Simulation summary

When 14H-SiC (P3m1) is calculated with GGA-PBE, the εs is 10.5. In the lab, SiC (phase not stated) shows a static permittivity of 9.7 (298 K).
We ran GGA-PBEsol on tetragonal Rb₂CsScF₆ (I4/m) (+2.4% (110) biaxial strain, out-of-plane dimension fixed) (remark: doubtful) and found that its directional harmonic mean hole mass ⟨1/mh*⟩⁻¹ is 4.409 mₑ.
We ran rVV10 on trigonal Ge₂VAsS₅ (P3m1) (in the Ge₂VSbS₅ lattice) and found that its largest on-site spin moment is 1.797 Bohr magnetons.
We ran r²SCAN on Ba2ScSbO6 (Fm-3m) and found that its atomic volume is 13.9 Å³ per atom.
We ran GFN1-xTB (tight binding) on tetragonal ordered Ga₀.₅Al₀.₅As (P4̄m2) (biaxially strained by -3% in the (001) plane) and found that its strain energy is 11.26 meV per atom and its mean in-plane stress σ∥ (positive = tensile) is -2.750 GPa.
We ran DFT-LDA on a sheet of HfSSe and found that its lattice parameter a is 3.621 Å, its avg. NN distance rNN is 2.551 Å, its geometric thickness (center to center of the outermost atoms) is 2.995 Å, its minimum distance from Hf to its nearest neighbors is 2.506 Å and its first-shell Hf bond distance (max.) is 2.641 Å.
We ran PET-OMat-S (machine-learned potential) on tetragonal K₃Cd₂Cl₇ (I4/mmm) and found that its elastic constant C44 is 6.48 GPa, its VRH Poisson's ratio is 0.325, its longitudinal sound speed in the polycrystalline material is 3.613 km s⁻¹, its aggregate shear-wave velocity VS is 1.839 km s⁻¹ and its Debye temperature ΘD from the average sound velocity is 197.0 K.
When orthorhombic TiCr₂Si₆ (C222) is calculated with DFT-LDA, the density of states within about 0.2 eV of the Fermi energy is 0.568 states/eV per atom.